Calculated properties

r2SCAN gives As₃Ga₄In₃P₄ (R3m, rhombohedral) a mean electron mass of 0.06 electron masses. PBEsol gives Ga₂MgS₂Te₂ (C2, monoclinic) a mean electron mass of 0.23 electron masses.